Relaxed structures from a DFT study of these cases:
- N on O's site with added H near the interface of amorphous Al2O3 on amorphous InGaZnO4
- N on O's site near the interface of amorphous Al2O3 on amorphous InGaZnO4

They can include metastable forms and reference structures, such as a clean host or a free molecule. Learned potentials proposed many of the starting structures, and made any amorphous part.

A periodic cell (Al52Ga20HIn20NO157Zn20, charge +2), relaxed in r2SCAN:
271
Lattice="11 0 0 0 11 0 0 0 25.6374" pbc="T T T"
O 7.545 9.484 0.235
Ga 8.289 3.696 0.265
O 0.271 9.913 0.251
In 2.561 3.945 0.446
Zn 3.533 0.53 0.633
Zn 6.908 0.253 0.663
O 5.693 7.19 0.656
Ga 5.698 5.298 1.042
O 8.978 5.266 1.037
In 9.392 9.107 1.019
In 10.923 6.13 1.065
In 3.565 7.465 1.055
O 1.383 7.696 1.119
O 5.856 3.212 1.186
O 3.842 5.35 1.323
O 3.083 2.194 1.617
O 9.048 2.621 1.607
Zn 10.95 2.884 1.608
O 3.308 9.851 1.627
O 0.41 0.97 1.754
Zn 1.44 9.601 1.844
O 0.896 4.47 2.143
O 5.846 0.289 2.391
O 9.587 7.495 2.46
O 8.8 10.566 2.516
Ga 5.819 2.124 2.599
O 6.421 5.572 2.832
Zn 8.447 5.738 2.868
Ga 10.376 0.298 3.1
O 4.323 7.664 3.07
Ga 2.876 2.128 3.389
In 4.326 9.811 3.419
Zn 8.848 2.872 3.487
O 0.378 9.697 3.492
O 1.054 6.751 3.709
O 7.159 2.114 3.892
O 4.613 2.729 3.917
Zn 4.981 4.739 3.928
Ga 1.27 4.91 3.904
Ga 10.642 7.919 3.884
O 3.056 0.438 4.236
O 9.415 4.54 4.23
In 7.375 10.918 4.164
Zn 2.903 7.107 4.263
In 6.099 7.306 4.279
O 1.613 3.001 4.351
O 10.091 1.46 4.51
O 3.167 5.174 4.503
O 6.027 9.37 4.488
O 8.008 6.956 5.013
H 3.486 0.568 5.096
O 2.975 8.863 5.086
Zn 1.265 9.65 5.256
O 6.315 4.369 5.424
Ga 5.87 2.563 5.524
Zn 10.977 3.005 5.589
O 8.754 10.097 5.552
O 10.72 8.186 5.696
O 0.774 4.914 5.844
O 6.457 0.877 5.947
In 8.364 5.043 5.948
O 5.038 6.841 6.081
In 2.64 3.923 6.186
In 9.784 0.569 6.545
In 8.694 8.271 6.631
Zn 0.328 6.576 6.722
N 4.34 2.694 6.783
O 0.803 10.693 6.826
In 3.926 8.363 6.901
O 9.705 2.646 7.056
O 1.44 2.485 7.166
Zn 5.75 5.441 7.296
O 4.03 10.48 7.333
Zn 2.463 0.847 7.393
O 9.46 6.341 7.38
O 4.243 4.162 7.562
O 1.728 7.722 7.606
In 6.392 10.811 7.697
O 7.482 4.449 7.778
O 6.996 8.775 7.775
Ga 0.78 9.288 8.073
O 8.452 0.416 8.186
In 8.093 2.57 8.574
Ga 4.465 2.484 8.715
O 10.056 9.017 8.659
O 6.15 1.787 8.796
In 0.235 3.024 8.842
Zn 8.615 5.506 9.025
O 4.182 8.318 8.999
O 5.799 6.076 9.197
O 3.292 1.084 9.25
Ga 3.876 10.173 9.286
O 0.032 1.031 9.472
O 1.937 9.715 9.468
Zn 2.261 7.548 9.57
O 9.451 3.805 9.682
In 6.293 8.099 9.657
O 5.723 10.319 9.787
O 1.679 3.946 9.98
In 9.402 10.93 10.045
O 8.278 7.039 10.22
Ga 9.948 7.884 10.198
Zn 1.625 0.412 10.326
O 4.436 3.475 10.304
O 0.463 6.906 10.355
Ga 4.726 5.3 10.452
O 8.141 1.497 10.631
Zn 6.254 1.071 10.67
O 3.226 6.44 10.781
Ga 2.814 3.051 11.203
O 9.764 9.358 11.342
In 1.172 5.362 11.638
O 2.177 1.448 11.766
In 9.198 2.846 11.822
O 3.395 9.403 11.826
Zn 7.565 6.303 12.035
Ga 4.242 7.542 12
O 5.907 8.492 11.969
O 5.469 5.94 12.053
O 5.228 1.219 12.242
O 10.983 3.684 12.285
O 8.129 4.549 12.41
O 2.854 4.302 12.509
Zn 4.961 10.336 12.522
O 10.13 1.044 12.773
Ga 0.936 1.277 13.105
O 8.32 7.777 13.229
Ga 9.813 8.975 13.17
Ga 2.291 9.123 13.334
O 0.555 8.291 13.426
Zn 4.34 4.905 13.492
O 3.262 7.373 13.509
Ga 5.939 2.045 13.694
O 7.799 2.19 13.744
O 0.564 5.649 13.66
Ga 6.709 8.45 13.797
O 1.558 10.76 13.918
O 5.878 3.847 14.005
Al 0.072 4.025 14.099
Al 7.749 4.081 14.073
O 6.257 10.207 14.079
O 1.006 2.546 14.36
Al 0.644 7.016 14.684
O 9.503 9.948 14.67
In 9.307 1.072 14.82
O 9.434 3.808 14.847
O 7.471 5.611 15.033
O 3.17 9.268 15.089
O 5.739 7.63 15.227
O 4.139 5.724 15.349
Al 3.667 7.539 15.337
O 5.315 1.467 15.372
O 1.994 6.811 15.749
O 10.218 7.264 15.664
Al 1.997 10.46 15.662
Al 6.179 10.95 15.689
O 3.083 3.438 15.829
Al 5.839 5.72 15.843
Al 1.424 2.549 16.101
O 0.67 4.298 16.081
Al 2.458 5.082 16.096
Al 8.646 6.516 16.064
O 7.816 0.335 16.232
Al 9.85 8.999 16.177
O 2.274 1.03 16.308
Al 4.6 2.784 16.413
O 8.178 8.265 16.362
O 0.526 9.671 16.358
O 10.542 1.89 16.48
Al 9.815 3.589 16.676
O 5.755 4.12 16.766
O 5.536 9.768 16.806
Al 6.517 8.239 16.949
O 8.075 2.821 17.244
O 8.922 5.157 17.197
O 3.967 7.684 17.302
O 6.647 6.411 17.375
Al 7.279 4.332 17.632
O 2.754 10.189 17.692
Al 7.889 1.17 17.788
O 4.303 1.964 17.93
O 2.526 5.234 17.863
Al 4.205 9.326 17.865
Al 2.648 1.081 18.145
O 1.545 2.603 18.06
Al 1.018 9.605 18.067
Al 2.737 6.897 18.345
O 10.32 3.529 18.498
O 10.161 9.107 18.457
Al 10.883 1.802 18.63
Al 1.156 4.326 18.641
O 1.377 7.976 18.579
O 6.477 0.55 18.656
O 9.322 0.822 18.749
O 6.741 8.518 18.727
O 0.872 0.217 18.818
O 0.118 5.767 18.88
Al 9.457 5.066 19.206
Al 7.203 6.803 19.156
O 7.463 4.761 19.337
O 8.943 6.858 19.323
Al 10.694 7.453 19.258
Al 5.114 1.535 19.473
O 4.554 9.365 19.647
Al 9.473 10.297 19.622
Al 6.381 9.989 19.798
O 3.344 0.909 19.889
O 3.461 6.757 19.956
O 1.877 4.257 20.343
O 0.44 1.922 20.435
O 5.954 6.411 20.366
O 5.98 2.826 20.451
O 7.998 10.183 20.506
Al 0.966 0.207 20.702
Al 4.845 7.782 20.75
Al 6.153 4.644 20.784
O 2.07 9.776 20.847
O 5.574 0.373 20.894
O 9.764 4.728 20.934
Al 3.755 10.492 20.947
O 0.1 7.494 20.992
O 10.45 10.343 21.049
Al 2.949 5.487 21.062
Al 1.295 3.004 21.46
O 6.195 8.803 21.481
O 4.378 4.589 21.647
Al 6.595 1.682 21.797
Al 0.051 5.793 21.801
Al 1.665 8.181 21.756
O 3.608 8.252 22.012
Al 7.599 9.628 22.133
O 8.262 2.341 22.221
O 1.816 6.291 22.155
O 7.188 4.854 22.302
Al 8.872 4.182 22.373
O 0.977 0.477 22.522
O 2.683 2.458 22.495
O 0.422 3.968 22.618
Al 10.606 10.234 22.845
O 3.863 10.942 22.761
Al 4.139 3.364 22.902
O 7.026 0.125 23.027
O 9.062 9.076 22.985
O 5.604 2.385 23.126
O 9.794 5.932 23.098
Al 2.452 0.853 23.29
O 0.772 8.867 23.268
O 5.028 6.461 23.637
Al 4.147 7.932 23.633
Al 6.577 5.76 23.7
Al 9.275 7.458 23.744
Al 5.359 10.85 23.723
Al 8.662 1.665 23.83
O 9.985 0.513 24.187
O 9.301 3.512 24.188
O 7.583 7.159 24.203
O 5.36 9.146 24.25
Al 0.081 3.92 24.303
O 4.056 3.47 24.677
O 2.835 8.074 24.778
O 2.127 0.53 24.954
Al 5.706 2.649 25.015
Al 1.047 8.409 24.994
O 6.672 4.59 25.085
O 5.193 0.81 25.236
O 7.491 1.946 25.17
O 1.002 5.138 25.169
O 10.264 7.675 25.213
Al 6.545 8.22 25.187
O 0.576 2.577 25.345
Al 0.424 0.741 25.492

A periodic cell (Al52Ga20HIn20NO157Zn20, charge +2), relaxed in r2SCAN:
271
Lattice="11 0 0 0 11 0 0 0 25.6374" pbc="T T T"
O 7.595 9.485 0.235
Ga 8.309 3.766 0.297
O 0.296 9.918 0.26
In 2.6 3.967 0.491
Zn 6.965 0.256 0.68
Zn 3.554 0.544 0.677
O 5.719 7.198 0.665
Ga 5.721 5.312 1.075
O 8.989 5.335 1.107
In 3.595 7.516 1.095
In 9.428 9.093 1.071
O 5.883 3.24 1.162
In 10.97 6.153 1.182
O 1.411 7.722 1.156
O 3.868 5.387 1.343
O 3.092 2.214 1.63
O 9.109 2.709 1.617
Zn 0.027 2.901 1.643
O 3.359 9.818 1.604
O 0.419 0.978 1.751
Zn 1.479 9.64 1.865
O 0.945 4.492 2.197
O 5.873 0.302 2.373
O 8.811 10.627 2.467
Ga 5.814 2.137 2.562
O 9.665 7.564 2.574
O 6.417 5.578 2.869
Zn 8.466 5.84 2.964
Ga 10.387 0.313 3.102
O 4.309 7.702 3.115
Ga 2.87 2.064 3.43
Zn 8.874 2.899 3.511
O 0.425 9.751 3.537
In 4.298 9.887 3.487
O 7.159 2.15 3.848
O 1.045 6.735 3.774
O 4.622 2.742 3.855
Zn 4.961 4.734 3.928
Ga 1.338 4.882 3.992
Ga 10.741 8.016 4.029
In 7.39 10.924 4.123
O 2.975 0.401 4.161
O 9.384 4.571 4.258
Zn 2.874 7.143 4.299
In 6.053 7.335 4.315
O 1.632 3.003 4.37
O 10.098 1.486 4.494
O 6.031 9.405 4.498
O 3.199 5.212 4.579
O 7.952 6.918 5.025
Zn 1.662 10.27 5.037
O 2.963 8.862 5.145
O 8.792 10.031 5.447
Ga 5.842 2.49 5.463
O 6.21 4.33 5.513
Zn 0.111 2.956 5.675
O 0.859 4.877 5.922
O 10.669 8.134 5.855
O 6.699 0.932 5.965
In 8.313 5.004 5.964
O 5.051 6.836 6.138
H 3.905 1.458 6.164
In 2.807 4.007 6.379
In 9.692 0.563 6.465
N 4.212 2.355 6.555
In 8.653 8.246 6.629
Zn 0.274 6.483 6.748
O 0.784 10.731 6.734
O 9.686 2.633 7.041
In 3.873 8.303 6.954
O 1.437 2.55 7.238
Zn 5.655 5.373 7.316
O 9.389 6.27 7.416
O 4.123 10.391 7.37
Zn 2.313 0.834 7.482
O 1.743 7.623 7.595
In 6.309 10.815 7.656
O 7.407 4.398 7.781
O 6.994 8.805 7.792
Ga 0.73 9.188 7.804
O 8.414 0.38 8.149
O 4.019 4.513 8.088
In 8.05 2.514 8.525
Ga 4.391 2.619 8.519
O 10.054 8.989 8.592
O 6.065 1.812 8.694
In 0.174 3.04 8.849
Zn 8.472 5.487 9.034
O 4.155 8.277 9.087
O 3.265 1.104 9.202
O 5.915 6.094 9.209
O 1.879 9.716 9.285
Ga 3.846 10.169 9.277
O 10.948 1.076 9.544
Zn 2.196 7.584 9.563
O 9.368 3.787 9.678
In 6.29 8.135 9.655
O 5.673 10.336 9.85
O 1.645 3.863 10.043
In 9.339 10.889 9.975
Ga 4.578 5.219 10.135
Ga 9.948 7.865 10.122
Zn 1.569 0.364 10.242
O 8.272 7.043 10.222
O 4.493 3.349 10.347
O 0.447 6.882 10.347
Zn 6.1 1.212 10.578
O 8.052 1.456 10.6
O 3.14 6.35 10.719
Ga 2.861 2.941 11.17
O 9.757 9.338 11.284
In 1.188 5.317 11.59
O 2.146 1.36 11.725
In 9.142 2.788 11.763
O 3.372 9.343 11.763
O 5.392 5.839 11.895
Ga 4.207 7.449 11.907
Zn 7.475 6.26 11.953
O 5.883 8.403 11.959
O 5.196 1.182 12.241
O 10.881 3.708 12.28
O 8.121 4.538 12.398
Zn 5.007 10.275 12.373
O 2.841 4.193 12.523
O 10.123 1.053 12.775
Ga 0.939 1.219 13.084
Ga 9.797 8.905 13.087
O 8.299 7.72 13.195
Ga 2.306 9.1 13.295
Zn 4.378 4.875 13.366
O 0.559 8.26 13.38
O 3.28 7.337 13.464
O 0.63 5.602 13.625
Ga 5.933 2.01 13.665
O 7.793 2.177 13.734
Ga 6.698 8.414 13.769
O 1.542 10.714 13.921
O 5.883 3.828 13.966
O 6.256 10.172 14.044
Al 0.066 4.009 14.091
Al 7.758 4.057 14.064
O 1.032 2.535 14.305
Al 0.672 6.984 14.626
O 9.491 9.908 14.577
In 9.298 1.034 14.784
O 9.433 3.816 14.839
O 7.464 5.574 15.031
O 3.153 9.22 15.068
O 5.747 7.599 15.221
O 4.145 5.681 15.297
Al 3.677 7.499 15.296
O 5.334 1.447 15.358
O 10.225 7.221 15.582
O 2.003 6.779 15.718
Al 1.986 10.411 15.662
Al 6.186 10.915 15.654
O 3.086 3.398 15.827
Al 5.832 5.697 15.832
O 0.676 4.268 16.049
Al 8.664 6.475 16.028
Al 9.849 8.958 16.044
Al 1.426 2.518 16.072
Al 2.47 5.05 16.062
O 7.828 0.301 16.21
O 2.259 0.992 16.296
O 10.543 1.873 16.417
Al 4.608 2.751 16.405
O 8.207 8.226 16.352
O 0.485 9.646 16.364
Al 9.819 3.564 16.66
O 5.761 4.093 16.752
O 5.547 9.742 16.79
Al 6.536 8.214 16.936
O 8.087 2.802 17.228
O 8.942 5.144 17.191
O 3.979 7.652 17.28
O 6.654 6.383 17.373
Al 7.29 4.319 17.617
O 2.741 10.146 17.668
Al 7.909 1.144 17.768
O 2.522 5.211 17.838
Al 4.207 9.299 17.845
O 4.309 1.926 17.92
O 1.546 2.576 18.049
Al 2.648 1.047 18.136
Al 0.993 9.576 18.079
Al 2.753 6.873 18.325
O 10.331 3.507 18.487
O 6.5 0.531 18.645
Al 1.179 4.294 18.641
O 1.384 7.937 18.558
O 10.2 9.089 18.564
O 9.344 0.808 18.742
Al 10.905 1.786 18.663
O 6.772 8.5 18.714
O 0.893 0.203 18.828
O 0.133 5.734 18.923
Al 7.216 6.784 19.149
Al 9.459 5.029 19.223
O 7.485 4.734 19.33
O 8.961 6.826 19.342
Al 10.706 7.438 19.264
Al 5.131 1.514 19.467
O 4.566 9.342 19.63
Al 9.49 10.3 19.658
Al 6.398 9.968 19.792
O 3.346 0.889 19.881
O 3.476 6.737 19.938
O 1.899 4.234 20.341
O 5.964 6.387 20.351
O 0.461 1.916 20.452
O 5.998 2.802 20.455
O 8.006 10.185 20.52
Al 0.998 0.195 20.718
Al 4.859 7.764 20.745
Al 6.166 4.621 20.789
O 5.576 0.352 20.877
O 2.094 9.756 20.854
Al 3.783 10.485 20.946
O 9.777 4.695 20.955
Al 2.972 5.469 21.045
O 0.132 7.466 21.002
O 10.47 10.354 21.08
Al 1.321 2.993 21.486
O 6.215 8.779 21.461
O 4.393 4.578 21.642
Al 6.608 1.654 21.82
Al 0.062 5.756 21.832
Al 1.698 8.191 21.789
O 3.629 8.222 22.021
O 1.829 6.287 22.13
Al 7.604 9.615 22.145
O 8.276 2.336 22.253
O 7.197 4.856 22.303
Al 8.866 4.174 22.397
O 1.016 0.472 22.532
O 2.714 2.453 22.505
O 0.472 3.989 22.643
O 3.884 10.928 22.764
Al 4.162 3.371 22.922
Al 10.623 10.245 22.876
O 7 0.103 23.015
O 9.08 9.08 22.994
O 5.626 2.395 23.133
O 9.801 5.949 23.098
Al 2.486 0.851 23.311
O 0.783 8.857 23.282
O 5.039 6.435 23.628
Al 6.602 5.769 23.709
Al 4.165 7.911 23.652
Al 9.297 7.471 23.778
Al 5.364 10.832 23.753
Al 8.718 1.712 23.873
O 10.017 0.528 24.192
O 9.33 3.544 24.201
O 7.597 7.176 24.2
Al 0.117 3.94 24.338
O 5.378 9.127 24.26
O 4.084 3.489 24.689
O 2.843 8.044 24.78
O 2.158 0.531 24.97
Al 5.73 2.643 25.022
Al 1.063 8.402 25.028
O 6.727 4.626 25.098
O 5.214 0.813 25.245
O 7.526 1.957 25.189
O 1.012 5.157 25.224
O 10.285 7.668 25.247
Al 6.579 8.231 25.211
O 0.595 2.58 25.35
Al 0.456 0.748 25.511

A periodic cell (Al52Ga20HIn20NO157Zn20, charge +2), relaxed in r2SCAN:
271
Lattice="11 0 0 0 11 0 0 0 25.6374" pbc="T T T"
Ga 8.337 3.688 0.261
O 7.595 9.49 0.27
O 0.263 10.046 0.291
In 2.623 3.934 0.536
Zn 3.553 0.432 0.581
Zn 6.915 0.262 0.658
O 5.717 7.202 0.703
O 9.046 5.235 1.121
Ga 5.716 5.301 1.106
In 3.578 7.505 1.092
O 1.369 7.743 1.132
In 9.43 9.072 1.113
O 5.811 3.172 1.214
In -0.001 6.099 1.189
O 3.859 5.389 1.332
O 3.224 2.123 1.59
O 9.034 2.549 1.591
Zn 10.919 2.793 1.612
O 3.339 9.748 1.552
Zn 1.462 9.672 1.874
O 0.979 4.336 2.166
O 5.778 0.185 2.306
O 0.707 1.07 2.268
Ga 5.516 1.99 2.534
O 8.919 10.596 2.525
O 9.698 7.5 2.57
O 6.439 5.526 2.877
Zn 8.513 5.737 2.968
Ga 2.3 1.723 3.128
O 4.347 7.65 3.121
Ga 10.447 0.235 3.316
In 4.326 9.796 3.431
Zn 8.739 2.782 3.46
O 0.473 9.65 3.58
O 1.107 6.618 3.664
O 7 1.948 3.782
O 4.33 2.671 3.853
O 2.944 0.267 4.049
Zn 5.042 4.669 4.009
Ga 1.38 4.766 3.952
Ga 10.822 7.901 4.011
In 7.489 10.808 4.13
O 9.367 4.398 4.247
Zn 2.919 7.04 4.315
In 6.149 7.287 4.286
O 1.599 2.859 4.385
O 3.236 5.1 4.543
O 6.07 9.373 4.487
O 9.942 1.439 4.607
O 8.06 6.853 4.986
Zn 1.742 10.192 5.113
H 4.026 1.264 5.207
O 3.024 8.767 5.176
N 4.418 2.213 5.258
O 6.392 4.21 5.435
Ga 6.315 2.394 5.515
O 8.846 9.904 5.489
Zn 0.028 2.915 5.672
O 0.892 4.746 5.847
O 10.825 7.989 5.835
In 8.396 4.968 5.981
In 2.85 3.645 6.145
O 5.163 6.673 6.08
O 7.272 1.01 6.185
In 9.631 0.49 6.572
In 8.822 8.118 6.659
O 0.698 10.622 6.681
Zn 0.422 6.327 6.764
In 4.112 8.243 6.876
O 9.801 2.567 7.193
O 4.599 10.309 7.181
O 1.524 2.47 7.268
Zn 5.686 5.227 7.353
O 9.523 6.138 7.402
O 1.869 7.466 7.577
Ga 0.796 8.999 7.648
O 4.211 3.947 7.676
In 6.639 10.7 7.72
O 7.475 4.363 7.805
O 7.125 8.64 7.762
Zn 1.728 0.713 8.028
O 8.638 0.309 8.435
O 10.162 8.783 8.463
In 8.116 2.506 8.581
O 6.118 1.756 8.673
Ga 4.466 2.543 8.803
In 0.279 3.078 8.894
Zn 8.573 5.473 9.04
O 4.239 8.284 9.004
O 2.043 9.803 8.995
Ga 4.051 10.194 8.974
O 3.423 1.029 9.156
O 5.879 6.019 9.228
Zn 2.326 7.525 9.501
O 0.387 1.031 9.589
In 6.342 8.065 9.618
O 9.478 3.815 9.73
O 5.828 10.252 9.792
O 1.686 4.032 10.054
Ga 9.999 7.908 10.09
O 8.319 7.036 10.233
In 9.645 0.194 10.364
Ga 4.771 5.276 10.45
O 0.536 6.978 10.404
O 4.472 3.454 10.451
Zn 2.042 0.016 10.61
Zn 6.262 1.017 10.598
O 8.081 1.632 10.631
O 3.269 6.414 10.772
Ga 2.794 3.122 11.262
O 9.785 9.344 11.276
In 1.127 5.405 11.67
O 3.107 9.661 11.74
O 2.251 1.493 11.797
In 9.162 2.977 11.789
Zn 7.61 6.371 12.044
Ga 4.252 7.403 12.029
O 5.491 5.912 12.095
O 5.719 8.549 12.052
O 5.271 1.199 12.206
O 0.01 3.627 12.346
O 10.121 0.984 12.424
Zn 4.837 10.356 12.439
O 8.157 4.638 12.486
O 2.775 4.337 12.624
Ga 0.864 1.346 12.965
Ga 9.764 9.018 13.106
O 8.233 7.878 13.215
Ga 2.19 9.184 13.302
O 0.484 8.322 13.433
Zn 4.361 4.808 13.506
O 3.192 7.495 13.463
O 0.389 5.683 13.643
Ga 6.003 1.976 13.666
O 7.869 2.197 13.731
Ga 6.619 8.528 13.806
O 1.422 10.82 13.874
O 5.897 3.784 14
Al 7.718 4.116 14.112
O 6.202 10.281 14.093
Al 10.997 4.041 14.151
O 0.649 2.377 14.43
O 9.477 10.031 14.607
Al 0.565 7.04 14.667
In 9.356 1.135 14.841
O 9.361 3.851 14.927
O 7.408 5.662 15.049
O 3.071 9.326 15.075
O 5.675 7.689 15.248
O 4.099 5.767 15.299
Al 3.598 7.598 15.308
O 5.327 1.508 15.371
Al 1.891 10.528 15.592
O 1.945 6.827 15.69
O 10.162 7.317 15.668
Al 6.172 10.992 15.71
O 3.035 3.445 15.755
Al 5.781 5.807 15.86
O 0.664 4.318 15.993
Al 2.428 5.104 16.049
Al 1.352 2.569 16.104
Al 8.594 6.565 16.074
Al 9.79 9.062 16.12
O 7.822 0.38 16.244
O 2.212 1.06 16.299
O 8.127 8.329 16.339
O 0.45 9.747 16.349
Al 4.573 2.827 16.37
O 10.467 1.934 16.6
Al 9.711 3.619 16.74
O 5.693 4.194 16.767
O 5.499 9.816 16.822
Al 6.481 8.297 16.962
O 8.873 5.218 17.224
O 8.001 2.887 17.294
O 3.909 7.726 17.281
O 6.614 6.469 17.395
Al 7.211 4.415 17.657
O 2.711 10.24 17.715
Al 7.866 1.22 17.798
O 2.478 5.268 17.823
O 4.263 2.01 17.891
Al 4.152 9.367 17.855
Al 2.614 1.116 18.128
O 1.515 2.652 18.054
Al 0.975 9.653 18.051
Al 2.695 6.927 18.333
O 10.29 3.587 18.529
O 10.135 9.145 18.468
O 6.444 0.594 18.641
Al 10.846 1.844 18.635
O 1.347 8.021 18.555
Al 1.133 4.367 18.66
O 6.731 8.572 18.734
O 0.836 0.26 18.825
O 9.276 0.878 18.792
O 0.097 5.811 18.895
Al 7.191 6.864 19.181
Al 9.433 5.118 19.253
Al 10.682 7.502 19.273
Al 5.083 1.596 19.432
O 7.436 4.837 19.363
O 8.929 6.911 19.369
O 4.535 9.408 19.641
Al 9.447 10.333 19.611
Al 6.363 10.045 19.793
O 3.34 0.957 19.866
O 3.428 6.791 19.941
O 1.865 4.295 20.346
O 5.931 2.91 20.399
O 5.932 6.479 20.385
O 0.434 1.954 20.453
O 7.982 10.201 20.507
Al 0.949 0.24 20.709
Al 6.128 4.718 20.81
Al 4.808 7.83 20.752
O 5.584 0.448 20.883
O 2.075 9.821 20.874
Al 3.753 10.544 20.913
O 9.755 4.748 20.974
O 0.119 7.53 21.001
O 10.445 10.356 21.022
Al 2.932 5.528 21.07
Al 1.286 3.045 21.471
O 6.142 8.875 21.489
Al 6.542 1.797 21.726
O 4.361 4.638 21.656
Al 0.04 5.825 21.838
Al 1.676 8.196 21.783
O 3.591 8.229 22.037
Al 7.592 9.615 22.119
O 8.211 2.355 22.198
O 1.804 6.304 22.179
O 7.171 4.881 22.327
Al 8.857 4.19 22.422
O 2.701 2.468 22.456
O 0.96 0.482 22.563
O 0.434 3.974 22.663
O 3.902 10.936 22.72
Al 10.559 10.158 22.778
Al 4.127 3.41 22.915
O 9.046 9.021 22.934
O 7.088 0.129 23.068
O 5.595 2.425 23.107
O 9.803 5.976 23.12
Al 2.502 0.859 23.225
O 0.763 8.88 23.291
Al 8.449 1.45 23.728
O 5.031 6.446 23.674
Al 4.151 7.914 23.66
Al 5.38 10.833 23.708
Al 6.582 5.757 23.763
Al 9.271 7.463 23.804
O 9.886 0.42 24.029
O 9.267 3.587 24.185
Al 0.048 3.865 24.344
O 7.586 7.158 24.26
O 5.382 9.139 24.259
O 4.049 3.483 24.682
O 2.825 8.064 24.781
O 2.163 0.536 24.88
Al 5.696 2.66 25.035
Al 1.047 8.426 25.031
Al 0.398 0.672 25.086
O 6.684 4.583 25.146
O 5.191 0.809 25.188
O 7.475 1.929 25.154
Al 6.564 8.236 25.242
O 0.41 2.425 25.343
O 0.996 5.025 25.256
O 10.277 7.719 25.256
